First-principles data

bulk PbF2 (Fm-3m), etch reaction PbF2(s) + 2 CH4(g) → Pb(CH3)2(g) + 2 HF(g) by ωB97M-V//r2SCAN+rVV10 (remark: only r2SCAN+rVV10 has a lab check's verdict) => overall reaction energy per atom removed 5.44 eV
bare Cr2O3(01-12), reaction Cr* + 3 HCOOH(g) → Cr vacancy holding 3 H + Cr(HCOO)3(g) at a top Cr atom (originally bonded to 5 O), 1.32 nm² cell by RPBE//r2SCAN+rVV10 (remark: r2SCAN+rVV10 missed its lab check on which materials etch; the last uptake includes an O atom's return to its site) => overall reaction energy per atom removed -0.51 eV
LaCl3(10-10), reaction La* + 3 Cl* + CF3COOH(g) → La vacancy + LaCl2(CF3COO)(g) + HCl(g) at a top La atom (originally bonded to 8 Cl), 1.96 nm² cell by RPBE//r2SCAN+rVV10 (remark: r2SCAN+rVV10 missed its lab check on which materials etch) => overall reaction energy per atom removed 2.06 eV
fluorinated α-Al2O3(0001), with 10.2 F per nm², reaction Al* + 3 F* + 2 NMe3(g) → Al vacancy + AlF3(NMe3)2(g) at a top Al atom (originally bonded to 3 F and 3 O), in a rebuilt form of the surface, 1.37 nm² cell by rev-vdW-DF2//r2SCAN+rVV10 (remark: not checked against measurements; the surface has many rebuilt forms, and lower ones may exist) => overall reaction energy per atom removed 1.27 eV
β-ZrF4(100) with one added ZrF4 unit, reaction Zr* + 4 F* + SiI4(g) → ZrF3I(g) + SiFI3(g) at the added Zr atom (originally bonded to 6 F), 1.54 nm² cell by RPBE//r2SCAN+rVV10 (remark: r2SCAN+rVV10 missed its lab check on which materials etch) => overall reaction energy per atom removed -0.33 eV
fluorinated anatase TiO2(101) at 10.3 F/nm², reaction Ti* + 4 F* + 3 H2(g) → Ti vacancy + TiH3F(g) + 3 HF(g) at a top Ti atom (originally bonded to 4 O and 2 F), surface unit cell of 1.16 nm² by ωB97M-V//r2SCAN+rVV10 (remark: r2SCAN+rVV10 missed its lab check on which materials etch) => overall reaction energy per atom removed 9.68 eV
AlF3(s) (R-3c), etch reaction AlF3(s) + 2 N2H4(g) → AlF3(N2H4)2(g) by ωB97M-V//r2SCAN+rVV10 (remark: only r2SCAN+rVV10 has a lab check's verdict) => overall reaction energy per atom removed 0.41 eV
bulk CdF2 (Fm-3m), etch reaction CdF2(s) + H2(g) → CdHF(g) + HF(g) by RPBE//r2SCAN+rVV10 (remark: only r2SCAN+rVV10 has a lab check's verdict) => overall reaction energy per atom removed 1.43 eV
fluorinated monoclinic ZrO2(-111), with 18.0 F per nm², reaction Zr* + 4 F* + 2 SiBr4(g) → Zr vacancy + ZrF2Br2(g) + 2 SiFBr3(g) at a top Zr atom (originally bonded to 6 F; already out on the surface, 6.4 Å from its lattice site), in a rebuilt form of the surface, 1.33 nm² cell by r2SCAN+rVV10 (remark: this method missed its lab check on which materials etch; the surface has many rebuilt forms, and lower ones may exist; the surface is metastable, as it has a lower form) => overall reaction energy per atom removed 1.79 eV
ZnCl2(s) (Pna21), etch reaction ZnCl2(s) + 2 pyridine(g) → ZnCl2(py)2(g) (py = pyridine) by RPBE//r2SCAN+rVV10 (remark: only r2SCAN+rVV10 has a lab check's verdict) => overall reaction energy per atom removed -0.75 eV
bulk Ni (Fm-3m), etch reaction Ni(s) + 2 CH3COOH(g) → Ni(CH3COO)2(g) + H2(g) by rev-vdW-DF2//r2SCAN+rVV10 (remark: only r2SCAN+rVV10 has a lab check's verdict; a structure isn't fully relaxed; another spin state is close in energy) => overall reaction energy per atom removed 1.37 eV
InF3(s) (R-3c), etch reaction InF3(s) + CH3CN(g) → InF3(CH3CN)(g) by HSE06-D3(BJ)//r2SCAN+rVV10 (remark: only r2SCAN+rVV10 has a lab check's verdict) => overall reaction energy per atom removed 2.19 eV